Computed values

formula  system  method  remark  result
a-SiO2 with 4.1 surface OH sites per nm²  band of the Si-O stretch of OH bonded to Si (mixed with the motion of the slab's own bonds; the lower in wavenumber of 2 such; one mode per cell) at the reacting site after the step O-H* + SiMe3(NMe2) → O-SiMe2(NMe2)* + CH4, slab model with a cell area of 1.5 nm²  PBEsol  not checked against measurements; one small patch, and a learned potential made the glass; the product may have lower forms  surface-normal component of the infrared intensity per cell 0.3 km/mol
B2/NiAl(110) with mixed Al/Ni termination  -  optB88-vdW//rev-vdW-DF2  the same calculation in rev-vdW-DF2 missed its lab check; the surface itself rearranges  reaction energy of formation from gaseous BH3 and gaseous H2 -0.54 eV
Si–C bond cleavage in the SiC or SiCO cluster model Si(OH)3-CH(SiH3)2 by OH⁻ in aqueous solution  plus 3 explicit H2O, etchant conc. 1 M, proceeding associatively  ωB97M-V/C-PCM//B3LYP-D4  this method missed its lab check  ΔG(separated reactants → reactant complex) at 25 °C -14.8 kJ mol⁻¹; ΔG‡(TS1) vs. separated reactants (Si–O formation, 25 °C) 39.3 kJ mol⁻¹; ΔG(separated reactants → intermediate adduct) at 25 °C 15.5 kJ mol⁻¹; G_rel(TS2) at 25 °C (Si–C bond rupture and H transfer, separated reactants = 0) 56.3 kJ mol⁻¹; free energy of the product complex with respect to the isolated reactants at 25 °C -86.7 kJ mol⁻¹
the gas-phase dissociative ionization e⁻ + ZnMe(OEt) → ZnMe + OEt⁺ (rearranged) + 2 e⁻  -  CCSD(T)//ωB97X-D3(BJ)  not checked against measurements  thermochemical threshold E_th(0 K) 10.24 eV
α-alumina  O_i, most stable configuration of each charge state  HSE06  not checked against measurements  relaxation volume in charge state 0 7.7 Å3; biaxial strain coefficient of the formation energy, (001) plane, tensile strain positive, charge state q = 0 -224 meV/%; rate of change of the formation energy with uniaxial-stress tensile strain along [100], q = 0, lowest value over orientations -100 meV/%; dE_f/dε for uniaxial stress ∥ [100] (ε > 0 in tension, q = 0, max. over orientations) -36 meV/%
TaCl5/TiN(100), clean surface  molecular adsorption, coverage 0.86 nm⁻²  r²SCAN+rVV10  -  net Bader charge of the adsorbate -1.00 e; Φ(with adsorbate) − Φ(without adsorbate) 1.97 eV
Si(001)-(2×1):H  reaction H* + H* → H2(g) (recombinative desorption) at neighbouring atoms of two dimers in one row (Si-H and Si-H), 2.36 nm² simulation cell  r²SCAN+rVV10  not checked against measurements  energy change of reaction, final state = separated products 2.31 eV; surface reaction energy excluding product desorption 2.27 eV; energy cost of desorbing the gaseous product from the surface 0.04 eV
vapor-phase conversion of WOCl4 and Al(C2H5)3 into WO(C2H5)Cl3 and Al(C2H5)2Cl by exchange of ligands  -  PW6B95-D3(BJ)//ωB97X-D3(BJ)  not checked against measurements  reaction enthalpy ΔH_r (298 K) -85.7 kJ mol⁻¹
a 6-atom Ta cluster on bare monoclinic HfO2(-111)  lowest heaped or upright form  r²SCAN+rVV10  -  shortest Ta-Ta internuclear distance in the cluster 2.54 Å; shortest adsorbate–O(surface) distance 2.09 Å; cluster net charge from Bader analysis 1.78 e; μ_spin(cluster), Hirshfeld 0.1 μB; cluster–support adhesion energy, E_adh (gas-phase cluster fixed in the adsorbed geometry as reference, positive for binding) 12.68 eV
substoichiometric polar Pca2_1 HfO2 with uncompensated oxygen vacancies occupying 4.69% of the O sublattice  zero stress, Hf32O61 supercell, homogeneous polarization switching via the tetragonal phase  r²SCAN+rVV10  -  mean distance moved by the anions relative to the cations 0.621 Å; path-averaged dynamical charge of the anion -1.94 e
amorphous InGaZnO4 (cooled at 270 K/ps)  Ga atom (neighbours O at 1.86, 1.90 and 1.91 Å; H at 1.67 and 2.05 Å; nearest metal Zn at 3.17 Å; 1.67 Å from the defect) at an O vacancy holding two H (charge 0; as two H on metals; the missing O was bonded to 1 In, 1 Ga and 2 Zn; nearest metals Ga at 1.8 Å, Zn at 2.0 Å, In at 2.2 Å, Zn at 2.3 Å and In at 3.6 Å)  r²SCAN ΔSCF  not checked against measurements; a learned potential made the glass  Ga 2p core-level binding energy shift relative to the Ga average in the defect-free film 0.33 eV
beta-Ga2O3 (C2/m) containing 3.2×10²¹ tin atoms per cubic centimeter in place of 8.33% of its gallium atoms  neutral dopant in a periodic supercell, site coordinated by 6 O, undoped r2SCAN lattice parameters, C_s site symmetry, without SOC  TASK on r²SCAN geometries  not checked against measurements  band velocity at E_F normalised to the undoped value after correction for band folding by the dopant array 0.96; spectral weight of the band crossing E_F after unfolding 84 %; Sn-derived fraction of the band at the Fermi level E_F 17 %; Fermi-surface band character from the original atom on the dopant site, before substitution 4.1 %
H_i in a-Ga-Zn-O (Ga:Zn = 1:5)  -  r2SCAN  a learned potential made the glass; not checked against measurements; leaves out levels buried in the valence band; some of its traps are shallow in r2SCAN, and may ionise in a larger cell  standard deviation over sites of the filled Kohn-Sham defect level (charge -1, as a hydroxyl beside two trapped electrons) 0.33 eV
the aqueous cleavage of the Si-Si bond of SiH2-SiH2 in the ring SiH2(SiH2)4 (a cluster model of amorphous silicon) by F⁻  3 further explicit waters, etchant at 1 mol/L, associative path  DLPNO-CCSD(T)/CBS//B3LYP-D4 plus ωB97M-V/SMD solvation  this method missed its lab check  activation free energy at 25 °C (largest rise from the reactants or any earlier minimum) 95.4 kJ mol⁻¹; log₁₀(k_TST/s⁻¹) per bond (25 °C, [etchant] = 1 M) -3.9
pristine Ru(0001)  reaction Ru(EtCp)(dmpd) → C14H19Ru* + H* (by C-H scission; Ru(EtCp)(dmpd) = (2,4-dimethylpentadienyl)(ethylcyclopentadienyl)ruthenium) at a full inhibitor layer of pyridine (bound by pyridine → pyridine*; 2.5 per nm²), less one molecule per cell,, lateral cell area 1.57 nm², under 10 Pa of gas  transition-state theory on optB88-vdW//r²SCAN+rVV10  not checked against measurements; an unconfirmed saddle; with estimated vibrations  k_B T² d ln k/dT for the reaction from the adsorbed state at 250 °C 0.37 eV; log10[k(250 °C)/s⁻¹] for the adsorbed precursor state reacting 9.5; log k_b (base 10, backward reaction, s⁻¹) at 250 °C 6.2; decadic logarithm of the reaction probability per incident molecule at 250 °C 0.0
Mo(C2H4)F4 adsorbed on Mo(110)  -  rev-vdW-DF2  some starts fell apart, so it may be short-lived  net Bader charge of the adsorbate -1.81 e; work function change upon adsorption at one adsorbate per 1.12 nm² 0.59 eV; highest adsorbate normal-mode frequency (harmonic approximation) 2994 1/cm
gas-phase reaction Zr(NiPr2)(OMe)3 → Zr(NHiPr)(OMe)3 + propene  -  ωB97M(2)//PBE0-D3(BJ)  not checked against measurements  ΔH‡ (298 K), one step 273.4 kJ mol⁻¹
vacuum-separated ZrO2 (010) slab containing 6 cation planes and constructed from the antipolar orthorhombic structure (space group Pbca)  indices based on a 10.1 × 5.3 × 5.1 Å unit cell, -3% in-plane biaxial strain, no adsorbates  r²SCAN+rVV10  not checked against measurements  layer-averaged bond length for cation layer 1 (layer 1 outermost, both faces averaged) 2.042 Å; layer-averaged bond length for cation layer 2 (layer 1 outermost, both faces averaged) 2.118 Å; layer-averaged bond length for cation layer 3 (layer 1 outermost, both faces averaged) 2.132 Å
SiO2/GaN (polar faces)  N atom (bonded to 4 Ga at 1.94 to 1.95 Å; 5.0 Å from the defect's centre; 4.0 Å into the GaN from the interface at the Ga face (0001) of GaN) at interstitial H (charge -1; 5.2 Å into the GaN from the interface at the Ga face (0001) of GaN) in a stack  r²SCAN ΔSCF on HSE06 geometries  atoms' shifts narrowly missed their lab check; one small model of the interface  N 1s core-level shift relative to the same atom in the defect-free structure -0.29 eV
gaseous CClBr2  name: dibromochloromethyl radical  ωB97M-V//ωB97X-D3(BJ)  -  C(2p) character of the attached electron's orbital at the anion's equilibrium geometry 36 %; Br(4p) character of the attached electron's orbital at the anion's equilibrium geometry 29 %; C(2s) character of the attached electron's orbital at the anion's equilibrium geometry 20 %; Cl(3p) character of the attached electron's orbital at the anion's equilibrium geometry 12 %; rms radius of the added electron's orbital at the anion equilibrium geometry 1.9 Å
gas-phase reaction MoO2Br2 + SiH(OSiH3)3 → MoH(O)2Br + SiBr(OSiH3)3  second reactant: a molecular model of a hydride; surface modeled: silica  transition-state theory with Eckart tunneling on r²SCAN-D4//ωB97X-D3(BJ)  not checked against measurements  log10 of the high-pressure-limit rate constant (cm³ molecule⁻¹ s⁻¹) at 100 °C -30.1; log10 of the high-pressure-limit rate constant (cm³ molecule⁻¹ s⁻¹) at 200 °C -27.1; log10 of the high-pressure-limit rate constant (cm³ molecule⁻¹ s⁻¹) at 300 °C -25.2; log10 of the high-pressure-limit rate constant (cm³ molecule⁻¹ s⁻¹) at 400 °C -23.8
AlHCl2 adsorbate on Ir(111)  -  r²SCAN+rVV10//rev-vdW-DF2  the same calculation in rev-vdW-DF2 missed its lab check; a bond is so stretched that an adsorbate may be little more than its pieces  adsorbate binding energy (negative = attractive) -3.62 eV; E_form (ref. Al(s), HCl(g), H2(g)) -5.29 eV
the gas-phase dissociative electron attachment e⁻ + Zr(tBu)Cl3 → Zr(tBu)Cl2⁻ (rearranged) + Cl  -  r²SCAN-D4//ωB97X-D3(BJ)  not checked against measurements; a ground state's spin is unsure  thermochemical threshold E_th(0 K) 4.23 eV
adsorbed Ru monomer on Cu(100) stretched biaxially by 1.5%  -  transition-state theory on RPBE with r²SCAN+rVV10's prefactor  not checked against measurements  single-path hopping rate in the most favorable direction at 25 °C 0.11 s⁻¹; single-path hopping rate in the most favorable direction at 100 °C 58 s⁻¹; single-path hopping rate in the most favorable direction at 250 °C 73000 s⁻¹; single-path hopping rate in the most favorable direction at 400 °C 3.8e+06 s⁻¹